Relaxed structures from a DFT study of Ir(C2H4)2Cp adsorbed on Ir(211) precovered with 7.7 CO per nm²

They can include metastable forms and reference structures, such as a clean host or a free molecule. Learned potentials proposed many of the starting structures, and made any amorphous part.

A slab (C23H13Ir121O14), relaxed in rev-vdW-DF2 with the first 60 atoms held:
171
Lattice="13.643 0 0 -2.7286 13.3674 0 0 0 30" pbc="T T F"
Ir 6.822 0 6
Ir -0.273 1.337 6
Ir 6.276 2.674 6
Ir -0.819 4.01 6
Ir 5.73 5.347 6
Ir -1.364 6.684 6
Ir 5.184 8.02 6
Ir -1.91 9.357 6
Ir 4.639 10.694 6
Ir -2.456 12.031 6
Ir 2.183 0.446 6.788
Ir 8.732 1.782 6.788
Ir 1.637 3.119 6.788
Ir 8.186 4.456 6.788
Ir 1.091 5.792 6.788
Ir 7.64 7.129 6.788
Ir 0.546 8.466 6.788
Ir 7.094 9.803 6.788
Ir 0 11.139 6.788
Ir 6.549 12.476 6.788
Ir 11.187 0.891 7.575
Ir 4.093 2.228 7.575
Ir 10.642 3.565 7.575
Ir 3.547 4.901 7.575
Ir 10.096 6.238 7.575
Ir 3.002 7.575 7.575
Ir 9.55 8.912 7.575
Ir 2.456 10.248 7.575
Ir 9.004 11.585 7.575
Ir 1.91 12.922 7.575
Ir 0 0 8.363
Ir 6.549 1.337 8.363
Ir -0.546 2.674 8.363
Ir 6.003 4.01 8.363
Ir -1.091 5.347 8.363
Ir 5.457 6.684 8.363
Ir -1.637 8.02 8.363
Ir 4.912 9.357 8.363
Ir -2.183 10.694 8.363
Ir 4.366 12.031 8.363
Ir 9.004 0.446 9.151
Ir 1.91 1.782 9.151
Ir 8.459 3.119 9.151
Ir 1.364 4.456 9.151
Ir 7.913 5.792 9.151
Ir 0.819 7.129 9.151
Ir 7.367 8.466 9.151
Ir 0.273 9.803 9.151
Ir 6.822 11.139 9.151
Ir -0.273 12.476 9.151
Ir 4.366 0.891 9.938
Ir 10.914 2.228 9.938
Ir 3.82 3.565 9.938
Ir 10.369 4.901 9.938
Ir 3.274 6.238 9.938
Ir 9.823 7.575 9.938
Ir 2.729 8.912 9.938
Ir 9.277 10.248 9.938
Ir 2.183 11.585 9.938
Ir 8.732 12.922 9.938
Ir 6.802 -0.001 10.706
Ir 13.363 1.332 10.704
Ir 6.256 2.674 10.71
Ir 12.809 4.011 10.709
Ir 5.723 5.348 10.712
Ir 12.261 6.687 10.711
Ir 5.168 8.022 10.714
Ir 11.717 9.359 10.713
Ir 4.626 10.689 10.71
Ir 11.184 12.028 10.707
Ir 2.153 0.445 11.524
Ir 8.701 1.79 11.475
Ir 1.624 3.127 11.514
Ir 8.167 4.461 11.496
Ir 1.071 5.786 11.483
Ir 7.621 7.134 11.507
Ir 0.53 8.469 11.479
Ir 7.072 9.803 11.511
Ir -0.02 11.137 11.511
Ir 6.533 12.465 11.469
Ir 11.202 0.881 12.254
Ir 4.077 2.229 12.299
Ir 10.654 3.583 12.278
Ir 3.548 4.899 12.294
Ir 10.089 6.239 12.326
Ir 2.997 7.579 12.289
Ir 9.527 8.921 12.307
Ir 2.435 10.255 12.298
Ir 9.002 11.576 12.286
Ir 1.897 12.917 12.302
Ir 13.089 2.685 13.038
Ir 5.44 6.683 13.039
Ir 11.435 10.685 13.049
Ir 6.557 1.339 13.096
Ir 6 3.982 13.068
Ir 12.526 5.366 13.098
Ir 11.988 8.001 13.078
Ir 4.885 9.369 13.065
Ir 4.351 12.05 13.06
Ir 10.878 13.354 13.07
Ir 8.984 0.438 13.748
Ir 8.465 3.096 13.823
Ir 0.785 7.126 13.759
Ir 1.834 1.783 13.978
Ir 1.297 4.494 13.981
Ir 7.843 5.754 13.984
Ir 7.288 8.468 13.967
Ir 0.183 9.748 13.992
Ir 6.747 11.176 13.976
Ir -0.344 12.451 13.973
Ir 10.911 2.208 14.497
Ir 4.37 0.892 14.6
Ir 3.857 3.577 14.602
Ir 10.317 4.85 14.623
Ir 3.342 6.272 14.591
Ir 9.813 7.579 14.604
Ir 2.687 8.896 14.608
Ir 9.307 10.27 14.597
Ir 2.246 11.592 14.602
Ir 8.691 12.989 14.577
C 1.261 1.78 15.726
H 12.159 2.367 15.73
C 7.179 5.665 15.69
C 6.699 8.498 15.72
C -0.446 9.356 15.686
C 6.245 11.35 15.739
C -0.906 12.269 15.724
C 1.031 4.748 15.793
H 7.345 0.508 16.092
H 6.427 3.028 16.18
H 12.363 4.383 16.246
C 11.473 4.998 16.384
C 3.776 6.461 16.389
C 9.492 10.664 16.402
C 2.756 11.681 16.383
C 4.314 0.854 16.457
C 3.987 3.66 16.453
H 11.779 6.043 16.524
C 9.878 7.667 16.454
C 2.492 8.906 16.459
C 11.596 0.369 16.558
C 11.372 1.861 16.597
Ir 9.45 2.786 16.573
O -0.822 9.084 16.745
C 7.649 1.262 16.814
O 0.918 1.8 16.834
O 6.752 5.667 16.767
O 6.36 8.547 16.824
O -1.24 12.167 16.826
H 12.608 0.112 16.912
C 7.167 2.613 16.858
O 0.934 4.903 16.939
O 5.988 11.492 16.861
H 8.133 13.166 17.144
H 11.983 2.373 17.364
C 10.553 4.448 17.41
O 4.074 6.584 17.5
O 9.616 10.865 17.539
O 3.142 11.763 17.474
O 4.244 0.822 17.614
O 4.079 3.705 17.608
O 9.914 7.708 17.614
O 2.313 8.904 17.602
H 9.822 5.185 17.761
C 8.582 1.098 17.872
C 7.787 3.273 17.964
H 9.115 0.184 18.108
H 11.08 4.019 18.28
H 7.59 4.283 18.301
C 8.681 2.336 18.588
H 9.279 2.515 19.479

A slab (C23H13Ir121O14), relaxed in rev-vdW-DF2 with the first 60 atoms held:
171
Lattice="13.643 0 0 -2.7286 13.3674 0 0 0 30" pbc="T T F"
Ir 6.822 0 6
Ir -0.273 1.337 6
Ir 6.276 2.674 6
Ir -0.819 4.01 6
Ir 5.73 5.347 6
Ir -1.364 6.684 6
Ir 5.184 8.02 6
Ir -1.91 9.357 6
Ir 4.639 10.694 6
Ir -2.456 12.031 6
Ir 2.183 0.446 6.788
Ir 8.732 1.782 6.788
Ir 1.637 3.119 6.788
Ir 8.186 4.456 6.788
Ir 1.091 5.792 6.788
Ir 7.64 7.129 6.788
Ir 0.546 8.466 6.788
Ir 7.094 9.803 6.788
Ir 0 11.139 6.788
Ir 6.549 12.476 6.788
Ir 11.187 0.891 7.575
Ir 4.093 2.228 7.575
Ir 10.642 3.565 7.575
Ir 3.547 4.901 7.575
Ir 10.096 6.238 7.575
Ir 3.002 7.575 7.575
Ir 9.55 8.912 7.575
Ir 2.456 10.248 7.575
Ir 9.004 11.585 7.575
Ir 1.91 12.922 7.575
Ir 0 0 8.363
Ir 6.549 1.337 8.363
Ir -0.546 2.674 8.363
Ir 6.003 4.01 8.363
Ir -1.091 5.347 8.363
Ir 5.457 6.684 8.363
Ir -1.637 8.02 8.363
Ir 4.912 9.357 8.363
Ir -2.183 10.694 8.363
Ir 4.366 12.031 8.363
Ir 9.004 0.446 9.151
Ir 1.91 1.782 9.151
Ir 8.459 3.119 9.151
Ir 1.364 4.456 9.151
Ir 7.913 5.792 9.151
Ir 0.819 7.129 9.151
Ir 7.367 8.466 9.151
Ir 0.273 9.803 9.151
Ir 6.822 11.139 9.151
Ir -0.273 12.476 9.151
Ir 4.366 0.891 9.938
Ir 10.914 2.228 9.938
Ir 3.82 3.565 9.938
Ir 10.369 4.901 9.938
Ir 3.274 6.238 9.938
Ir 9.823 7.575 9.938
Ir 2.729 8.912 9.938
Ir 9.277 10.248 9.938
Ir 2.183 11.585 9.938
Ir 8.732 12.922 9.938
Ir 13.358 1.338 10.699
Ir 6.258 2.678 10.709
Ir 12.809 4.019 10.715
Ir 5.721 5.35 10.714
Ir 12.268 6.689 10.721
Ir 5.174 8.02 10.713
Ir 11.719 9.35 10.715
Ir 4.628 10.686 10.707
Ir 11.177 12.025 10.7
Ir 4.07 13.365 10.704
Ir 2.157 0.449 11.483
Ir 8.701 1.79 11.475
Ir 1.625 3.12 11.508
Ir 8.17 4.463 11.498
Ir 1.067 5.79 11.526
Ir 7.622 7.133 11.509
Ir 0.524 8.47 11.519
Ir 7.072 9.804 11.51
Ir -0.015 11.136 11.478
Ir 6.532 12.467 11.469
Ir 11.204 0.882 12.253
Ir 4.08 2.236 12.296
Ir 10.652 3.582 12.282
Ir 3.541 4.904 12.3
Ir 10.086 6.24 12.333
Ir 2.985 7.578 12.3
Ir 9.527 8.922 12.308
Ir 2.443 10.243 12.293
Ir 9.005 11.575 12.285
Ir 1.91 12.923 12.287
Ir 13.09 2.67 13.035
Ir 5.434 6.682 13.043
Ir 6.559 1.341 13.095
Ir 5.999 3.983 13.066
Ir 12.515 5.351 13.082
Ir 11.974 8.025 13.069
Ir 4.888 9.367 13.06
Ir 11.448 10.709 13.069
Ir 4.358 12.053 13.055
Ir 10.893 13.341 13.088
Ir 8.986 0.438 13.748
Ir 8.463 3.094 13.824
Ir -0.299 12.473 13.759
Ir 1.83 1.728 13.986
Ir 1.305 4.441 13.97
Ir 7.84 5.755 13.986
Ir 0.747 7.128 13.97
Ir 7.287 8.47 13.968
Ir 0.189 9.84 13.988
Ir 6.751 11.175 13.977
Ir 10.915 2.209 14.501
Ir 4.345 0.875 14.596
Ir 3.86 3.567 14.601
Ir 10.304 4.848 14.634
Ir 3.331 6.257 14.6
Ir 9.813 7.581 14.612
Ir 2.739 8.927 14.605
Ir 9.314 10.272 14.594
Ir 2.243 11.61 14.592
Ir 8.694 12.99 14.569
C 1.289 1.369 15.708
C 7.145 5.665 15.681
C 6.672 8.49 15.713
C -0.43 10.051 15.72
C 6.257 11.343 15.743
H 12.145 2.341 15.761
C 1.034 4.3 15.789
C 0.276 7.152 15.754
H 7.335 0.476 16.084
H 6.411 2.995 16.124
H 12.331 4.441 16.303
C 4.205 0.807 16.449
C 4.036 3.615 16.449
C 11.405 5.003 16.429
C 3.67 6.392 16.423
C 9.568 10.692 16.386
C 2.783 11.758 16.36
C 9.869 7.691 16.461
C 2.725 9.006 16.464
C 11.53 0.342 16.566
C 11.336 1.838 16.609
Ir 9.416 2.769 16.564
H 11.64 6.056 16.59
O 6.691 5.666 16.747
O 0.976 1.143 16.802
C 7.623 1.239 16.803
C 7.137 2.589 16.821
O 6.307 8.528 16.809
O -0.804 10.199 16.804
O 0.927 4.207 16.94
O 0.031 7.197 16.885
O 6.006 11.478 16.867
H 12.52 0.06 16.954
H 8.031 13.152 17.113
H 11.938 2.334 17.395
C 10.498 4.415 17.442
O 3.186 11.885 17.44
O 9.754 10.911 17.511
O 4.08 0.755 17.6
O 4.166 3.636 17.601
O 3.914 6.476 17.551
O 9.902 7.739 17.621
O 2.673 9.048 17.62
H 9.756 5.137 17.802
C 8.537 1.092 17.88
C 7.735 3.265 17.929
H 9.07 0.183 18.138
H 11.032 3.981 18.303
H 7.53 4.278 18.252
C 8.622 2.339 18.579
H 9.207 2.533 19.475

A slab (C23H13Ir121O14), relaxed in rev-vdW-DF2 with the first 60 atoms held:
171
Lattice="13.643 0 0 -2.7286 13.3674 0 0 0 30" pbc="T T F"
Ir 6.822 0 6
Ir -0.273 1.337 6
Ir 6.276 2.674 6
Ir -0.819 4.01 6
Ir 5.73 5.347 6
Ir -1.364 6.684 6
Ir 5.184 8.02 6
Ir -1.91 9.357 6
Ir 4.639 10.694 6
Ir -2.456 12.031 6
Ir 2.183 0.446 6.788
Ir 8.732 1.782 6.788
Ir 1.637 3.119 6.788
Ir 8.186 4.456 6.788
Ir 1.091 5.792 6.788
Ir 7.64 7.129 6.788
Ir 0.546 8.466 6.788
Ir 7.094 9.803 6.788
Ir 0 11.139 6.788
Ir 6.549 12.476 6.788
Ir 11.187 0.891 7.575
Ir 4.093 2.228 7.575
Ir 10.642 3.565 7.575
Ir 3.547 4.901 7.575
Ir 10.096 6.238 7.575
Ir 3.002 7.575 7.575
Ir 9.55 8.912 7.575
Ir 2.456 10.248 7.575
Ir 9.004 11.585 7.575
Ir 1.91 12.922 7.575
Ir 0 0 8.363
Ir 6.549 1.337 8.363
Ir -0.546 2.674 8.363
Ir 6.003 4.01 8.363
Ir -1.091 5.347 8.363
Ir 5.457 6.684 8.363
Ir -1.637 8.02 8.363
Ir 4.912 9.357 8.363
Ir -2.183 10.694 8.363
Ir 4.366 12.031 8.363
Ir 9.004 0.446 9.151
Ir 1.91 1.782 9.151
Ir 8.459 3.119 9.151
Ir 1.364 4.456 9.151
Ir 7.913 5.792 9.151
Ir 0.819 7.129 9.151
Ir 7.367 8.466 9.151
Ir 0.273 9.803 9.151
Ir 6.822 11.139 9.151
Ir -0.273 12.476 9.151
Ir 4.366 0.891 9.938
Ir 10.914 2.228 9.938
Ir 3.82 3.565 9.938
Ir 10.369 4.901 9.938
Ir 3.274 6.238 9.938
Ir 9.823 7.575 9.938
Ir 2.729 8.912 9.938
Ir 9.277 10.248 9.938
Ir 2.183 11.585 9.938
Ir 8.732 12.922 9.938
Ir 13.355 1.332 10.694
Ir 6.253 2.676 10.709
Ir 12.807 4.021 10.71
Ir 5.722 5.352 10.713
Ir 12.268 6.691 10.72
Ir 5.173 8.024 10.713
Ir 11.722 9.351 10.719
Ir 4.626 10.687 10.709
Ir 11.183 12.02 10.703
Ir 4.075 13.364 10.703
Ir 2.158 0.438 11.482
Ir 8.7 1.791 11.474
Ir 1.629 3.122 11.473
Ir 8.168 4.461 11.495
Ir 1.068 5.784 11.526
Ir 7.623 7.133 11.509
Ir 0.527 8.462 11.522
Ir 7.073 9.805 11.512
Ir -0.019 11.139 11.51
Ir 6.531 12.466 11.47
Ir 11.205 0.883 12.254
Ir 4.094 2.234 12.288
Ir 10.652 3.584 12.277
Ir 3.538 4.916 12.296
Ir 10.086 6.24 12.332
Ir 2.988 7.579 12.3
Ir 9.526 8.925 12.311
Ir 2.434 10.255 12.301
Ir 9.004 11.579 12.284
Ir 1.898 12.916 12.296
Ir -0.535 2.659 13.05
Ir 5.436 6.683 13.043
Ir 11.435 10.697 13.05
Ir 13.613 0.005 13.085
Ir 6.559 1.341 13.095
Ir 6.002 3.985 13.065
Ir 12.515 5.343 13.079
Ir 11.978 8.013 13.07
Ir 4.886 9.369 13.061
Ir 4.353 12.053 13.058
Ir 8.985 0.439 13.749
Ir 1.887 1.781 13.755
Ir 8.468 3.097 13.822
Ir 1.302 4.402 13.989
Ir 7.838 5.753 13.988
Ir 0.757 7.102 13.972
Ir 7.286 8.469 13.969
Ir 0.195 9.801 13.976
Ir 6.747 11.177 13.977
Ir -0.369 12.496 13.989
Ir 10.918 2.216 14.493
Ir 4.339 0.902 14.596
Ir 3.85 3.567 14.593
Ir 10.308 4.853 14.632
Ir 3.337 6.254 14.6
Ir 9.81 7.58 14.611
Ir 2.735 8.925 14.606
Ir 9.308 10.276 14.597
Ir 2.245 11.609 14.602
Ir 8.689 12.993 14.575
H 12.17 2.379 15.748
C 0.989 3.938 15.744
C 7.166 5.654 15.692
C 6.679 8.485 15.716
C -0.457 9.731 15.706
C 6.239 11.336 15.74
C -1.034 12.627 15.705
C 0.409 6.926 15.778
H 7.348 0.488 16.054
H 6.423 3.003 16.167
H 12.343 4.5 16.311
C 4.189 0.892 16.449
C 4.025 3.673 16.439
C 11.402 5.038 16.429
C 3.699 6.441 16.415
C 9.517 10.688 16.396
C 2.742 11.805 16.378
C 9.846 7.699 16.46
C 2.699 9.036 16.463
C 11.626 0.383 16.55
C 11.388 1.873 16.595
Ir 9.443 2.766 16.564
H 11.614 6.097 16.59
C 7.648 1.235 16.786
C 7.159 2.582 16.843
O 6.734 5.649 16.767
O 6.325 8.52 16.816
O -0.857 9.685 16.789
O -1.433 12.743 16.786
H 12.652 0.144 16.873
O 0.826 3.619 16.85
O 0.262 6.828 16.922
O 5.97 11.461 16.861
H 8.19 13.171 17.161
H 11.973 2.387 17.381
C 10.499 4.434 17.437
O 3.965 6.554 17.535
O 9.665 10.899 17.528
O 3.127 11.946 17.463
O 4.058 0.867 17.6
O 4.157 3.723 17.59
O 9.862 7.749 17.62
O 2.634 9.09 17.618
C 8.582 1.064 17.841
H 9.745 5.145 17.793
C 7.773 3.232 17.957
H 9.122 0.15 18.067
H 11.034 4.008 18.302
H 7.572 4.239 18.303
C 8.672 2.294 18.573
H 9.268 2.466 19.466

A slab (C23H13Ir121O14), relaxed in rev-vdW-DF2 with the first 60 atoms held:
171
Lattice="13.643 0 0 -2.7286 13.3674 0 0 0 30" pbc="T T F"
Ir 6.822 0 6
Ir -0.273 1.337 6
Ir 6.276 2.674 6
Ir -0.819 4.01 6
Ir 5.73 5.347 6
Ir -1.364 6.684 6
Ir 5.184 8.02 6
Ir -1.91 9.357 6
Ir 4.639 10.694 6
Ir -2.456 12.031 6
Ir 2.183 0.446 6.788
Ir 8.732 1.782 6.788
Ir 1.637 3.119 6.788
Ir 8.186 4.456 6.788
Ir 1.091 5.792 6.788
Ir 7.64 7.129 6.788
Ir 0.546 8.466 6.788
Ir 7.094 9.803 6.788
Ir 0 11.139 6.788
Ir 6.549 12.476 6.788
Ir 11.187 0.891 7.575
Ir 4.093 2.228 7.575
Ir 10.642 3.565 7.575
Ir 3.547 4.901 7.575
Ir 10.096 6.238 7.575
Ir 3.002 7.575 7.575
Ir 9.55 8.912 7.575
Ir 2.456 10.248 7.575
Ir 9.004 11.585 7.575
Ir 1.91 12.922 7.575
Ir 0 0 8.363
Ir 6.549 1.337 8.363
Ir -0.546 2.674 8.363
Ir 6.003 4.01 8.363
Ir -1.091 5.347 8.363
Ir 5.457 6.684 8.363
Ir -1.637 8.02 8.363
Ir 4.912 9.357 8.363
Ir -2.183 10.694 8.363
Ir 4.366 12.031 8.363
Ir 9.004 0.446 9.151
Ir 1.91 1.782 9.151
Ir 8.459 3.119 9.151
Ir 1.364 4.456 9.151
Ir 7.913 5.792 9.151
Ir 0.819 7.129 9.151
Ir 7.367 8.466 9.151
Ir 0.273 9.803 9.151
Ir 6.822 11.139 9.151
Ir -0.273 12.476 9.151
Ir 4.366 0.891 9.938
Ir 10.914 2.228 9.938
Ir 3.82 3.565 9.938
Ir 10.369 4.901 9.938
Ir 3.274 6.238 9.938
Ir 9.823 7.575 9.938
Ir 2.729 8.912 9.938
Ir 9.277 10.248 9.938
Ir 2.183 11.585 9.938
Ir 8.732 12.922 9.938
Ir 13.344 1.335 10.717
Ir 6.249 2.671 10.705
Ir 12.804 4.007 10.715
Ir 5.717 5.349 10.704
Ir 12.264 6.683 10.71
Ir 5.163 8.017 10.713
Ir 11.712 9.355 10.714
Ir 4.625 10.688 10.709
Ir 11.171 12.027 10.711
Ir 4.069 13.357 10.706
Ir 2.16 0.442 11.482
Ir 8.711 1.774 11.47
Ir 1.616 3.128 11.495
Ir 8.163 4.46 11.475
Ir 1.072 5.786 11.486
Ir 7.625 7.118 11.497
Ir 0.528 8.468 11.486
Ir 7.076 9.8 11.489
Ir -0.019 11.128 11.499
Ir 6.531 12.456 11.485
Ir 11.195 0.889 12.299
Ir 4.088 2.24 12.29
Ir 10.647 3.573 12.294
Ir 3.537 4.908 12.292
Ir 10.092 6.239 12.297
Ir 3.001 7.577 12.297
Ir 9.553 8.914 12.299
Ir 2.439 10.245 12.299
Ir 8.995 11.589 12.301
Ir 1.91 12.91 12.299
Ir 0.006 0.009 13.101
Ir 6.566 1.337 13.076
Ir 13.093 2.658 13.087
Ir 5.997 3.996 13.069
Ir -1.093 5.358 13.075
Ir 5.452 6.691 13.067
Ir 11.999 8.009 13.082
Ir 4.901 9.345 13.084
Ir 11.448 10.711 13.069
Ir 4.352 12.032 13.073
Ir 8.963 0.452 13.766
Ir 1.899 1.762 13.797
Ir 8.421 3.097 13.761
Ir 0.79 7.122 13.773
Ir 7.337 8.456 13.779
Ir -0.304 12.507 13.819
Ir 1.29 4.445 13.99
Ir 7.827 5.76 13.985
Ir 0.173 9.793 14.002
Ir 6.725 11.11 13.997
Ir 4.419 0.907 14.585
Ir 10.792 2.213 14.625
Ir 3.823 3.559 14.594
Ir 10.414 4.905 14.589
Ir 3.328 6.257 14.595
Ir 9.761 7.571 14.606
Ir 2.666 8.893 14.609
Ir 9.28 10.245 14.592
Ir 2.182 11.597 14.602
Ir 8.683 12.926 14.594
C 7.33 5.448 15.738
C -0.467 9.606 15.716
C 6.13 10.922 15.736
C 0.809 4.43 15.765
C 5.419 1.162 16.13
H 0.183 1.417 16.119
H -2.068 12.139 16.155
C 3.994 6.525 16.309
C 10.357 2.271 16.43
C 4.085 3.677 16.426
C 10.988 5.04 16.352
C 9.653 10.315 16.405
C 2.524 11.687 16.423
C 8.553 12.946 16.447
C 9.609 7.509 16.46
C 2.468 8.847 16.458
C 1.017 0.936 16.633
C -1.44 12.892 16.626
O 7.058 5.237 16.841
O -0.847 9.485 16.804
O 5.781 10.8 16.831
O 0.55 4.416 16.895
O 6.122 1.335 17.034
O 4.487 6.721 17.338
O 11.401 5.123 17.43
C 1.972 1.577 17.492
O 10.023 2.31 17.538
O 9.946 10.36 17.527
O 4.284 3.738 17.568
O 9.472 7.456 17.607
O 2.289 8.805 17.601
O 2.777 11.765 17.553
C -0.381 12.665 17.564
O 8.41 12.929 17.597
H 2.042 2.641 17.682
H 0.036 11.695 17.82
C 2.83 0.564 18.042
H 12.922 2.581 18.534
H 3.691 0.728 18.684
Ir 0.764 0.316 18.811
C 12.965 1.819 19.319
H 9.934 11.692 19.469
H 11.994 1.413 19.605
H -1.287 11.304 19.98
C 10.485 12.413 20.074
C 0.404 1.847 20.245
H 1.158 2.635 20.184
C -1.787 12.197 20.36
H 9.873 12.991 20.771
H 0.27 1.437 21.251
H -1.335 12.626 21.258

A slab (C23H13Ir121O14), relaxed in rev-vdW-DF2 with the first 60 atoms held:
171
Lattice="13.643 0 0 -2.7286 13.3674 0 0 0 30" pbc="T T F"
Ir 6.822 0 6
Ir -0.273 1.337 6
Ir 6.276 2.674 6
Ir -0.819 4.01 6
Ir 5.73 5.347 6
Ir -1.364 6.684 6
Ir 5.184 8.02 6
Ir -1.91 9.357 6
Ir 4.639 10.694 6
Ir -2.456 12.031 6
Ir 2.183 0.446 6.788
Ir 8.732 1.782 6.788
Ir 1.637 3.119 6.788
Ir 8.186 4.456 6.788
Ir 1.091 5.792 6.788
Ir 7.64 7.129 6.788
Ir 0.546 8.466 6.788
Ir 7.094 9.803 6.788
Ir 0 11.139 6.788
Ir 6.549 12.476 6.788
Ir 11.187 0.891 7.575
Ir 4.093 2.228 7.575
Ir 10.642 3.565 7.575
Ir 3.547 4.901 7.575
Ir 10.096 6.238 7.575
Ir 3.002 7.575 7.575
Ir 9.55 8.912 7.575
Ir 2.456 10.248 7.575
Ir 9.004 11.585 7.575
Ir 1.91 12.922 7.575
Ir 0 0 8.363
Ir 6.549 1.337 8.363
Ir -0.546 2.674 8.363
Ir 6.003 4.01 8.363
Ir -1.091 5.347 8.363
Ir 5.457 6.684 8.363
Ir -1.637 8.02 8.363
Ir 4.912 9.357 8.363
Ir -2.183 10.694 8.363
Ir 4.366 12.031 8.363
Ir 9.004 0.446 9.151
Ir 1.91 1.782 9.151
Ir 8.459 3.119 9.151
Ir 1.364 4.456 9.151
Ir 7.913 5.792 9.151
Ir 0.819 7.129 9.151
Ir 7.367 8.466 9.151
Ir 0.273 9.803 9.151
Ir 6.822 11.139 9.151
Ir -0.273 12.476 9.151
Ir 4.366 0.891 9.938
Ir 10.914 2.228 9.938
Ir 3.82 3.565 9.938
Ir 10.369 4.901 9.938
Ir 3.274 6.238 9.938
Ir 9.823 7.575 9.938
Ir 2.729 8.912 9.938
Ir 9.277 10.248 9.938
Ir 2.183 11.585 9.938
Ir 8.732 12.922 9.938
Ir 13.356 1.335 10.715
Ir 6.261 2.667 10.68
Ir -0.819 4.009 10.707
Ir 5.711 5.361 10.692
Ir 12.262 6.679 10.711
Ir 5.156 8.025 10.717
Ir 11.723 9.359 10.702
Ir 4.619 10.678 10.707
Ir 11.182 12.035 10.706
Ir 4.082 13.344 10.684
Ir 2.176 0.442 11.505
Ir 8.704 1.769 11.453
Ir 1.624 3.123 11.508
Ir 8.151 4.456 11.459
Ir 1.082 5.787 11.515
Ir 7.594 7.145 11.501
Ir 0.537 8.461 11.508
Ir -0.011 11.138 11.51
Ir 6.528 12.454 11.472
Ir 7.043 9.799 11.558
Ir 11.2 0.9 12.304
Ir 4.08 2.224 12.262
Ir 10.648 3.554 12.292
Ir 3.545 4.876 12.293
Ir 10.097 6.232 12.3
Ir 2.979 7.585 12.264
Ir 9.543 8.924 12.293
Ir 2.435 10.256 12.307
Ir 9.004 11.59 12.294
Ir 1.911 12.923 12.278
Ir 11.974 8.022 13.015
Ir 11.433 10.712 13.029
Ir 0.008 0.005 13.057
Ir 6.555 1.318 13.057
Ir 13.074 2.676 13.066
Ir 6 4.002 13.059
Ir 12.517 5.306 13.052
Ir 4.37 12.032 13.056
Ir 5.494 6.664 13.195
Ir 4.949 9.368 13.268
Ir 8.987 0.43 13.744
Ir 8.405 3.097 13.753
Ir 7.923 5.785 13.764
Ir 0.127 9.785 13.946
Ir 1.896 1.777 13.954
Ir 1.329 4.434 13.973
Ir 0.652 7.089 13.966
Ir 7.407 8.453 14.002
Ir 6.809 11.192 14
Ir -0.321 12.471 13.964
Ir 4.444 0.896 14.586
Ir 10.748 2.214 14.6
Ir 3.954 3.532 14.63
Ir 10.226 4.84 14.581
Ir 3.227 6.249 14.572
Ir 9.902 7.565 14.586
Ir 9.368 10.284 14.606
Ir 2.232 11.58 14.645
Ir 8.8 12.963 14.591
Ir 2.625 8.882 14.726
C 5.132 6.226 15.182
C 4.562 9.288 15.22
Ir 6.454 2.666 15.416
C 1.132 1.621 15.633
C -0.615 9.637 15.638
C -0.081 6.896 15.65
C 0.961 4.351 15.785
C 6.474 11.51 15.799
C -0.619 12.406 15.792
C 7.359 8.326 15.864
H 7.536 0.355 15.962
H 3.03 12.321 16.138
C 5.405 0.084 16.238
O 5.742 6.16 16.195
C 2.761 7.374 16.188
C 2.151 10.213 16.177
O 5.027 9.376 16.303
C 10.22 7.458 16.409
C 9.664 10.397 16.44
C 9.038 13.254 16.406
C 6.676 0.837 16.455
C 9.608 2.173 16.501
C 8.433 3.13 16.54
C 9.112 4.482 16.474
O 0.67 1.525 16.688
C 10.84 2.896 16.686
C 10.533 4.333 16.677
O -0.518 6.767 16.712
O -1.054 9.544 16.701
C 4.028 3.51 16.784
H 8.56 5.371 16.782
H 9.483 1.148 16.85
O 0.777 4.309 16.926
O 6.307 11.771 16.915
O -0.743 12.381 16.942
O 7.427 8.272 17.015
H 4.704 0.068 17.088
H 3.363 2.703 17.12
H 3.615 4.491 17.063
H 11.739 2.501 17.161
C 5.448 3.325 17.184
H 11.187 5.065 17.152
O 1.965 10.278 17.34
H 5.948 4.268 17.443
O 2.657 7.278 17.354
O 11.894 0.052 17.547
H 6.897 1.005 17.521
H 7.953 3.045 17.533
O 10.388 7.388 17.554
O 9.857 10.467 17.578
H 5.597 2.578 17.978
